First-principles data

Tl2Mn2VSe4 (C2/m, No. 12); HSE06 hybrid DFT; theoretical band gap 1.71 eV
BaSc2S4 (Cmcm, No. 63); r2SCAN meta-GGA; electron mass (along a) 0.33 m_e; electron mass (along b) 0.70 m_e; electron mass (along c) 1.2 m_e
La3NiSn3Ge2 (P-62m, No. 189); r2SCAN meta-GGA; plasma frequency 2.95 eV; rms Fermi velocity 4.04 ×10⁵ m/s; resistivity times mean free path 24.9 ×10⁻¹⁶ Ω m²; lowest plasma frequency 1.91 eV; highest plasma frequency 3.35 eV; resistivity times mean free path along best axis 20.0 ×10⁻¹⁶ Ω m²
NbFe5Al4 (P4/mmm, No. 123); r2SCAN meta-GGA; field gradient Vzz (Nb) -4.74 ×10²¹ V/m²; field gradient's asymmetry (Nb) 0.02; quadrupole coupling size (Nb) 36.7 MHz; highest NQR line (Nb) 6.12 MHz